Formula & Case & Functional & Shortest W–W bond [Å] & Maximum W–W bond length [Å] & W–C(ads) bond length [Å] \\
\hline
bare W(110) & surface W atom (bonded to 10 W, and to C of the adsorbate; 0.1 Å above the adsorbate-free surface's top heavy atom) beside intact adsorbed pyridine, coverage 0.88 per nm² & r2SCAN+rVV10 & 2.72 & 3.24 & 2.19 \\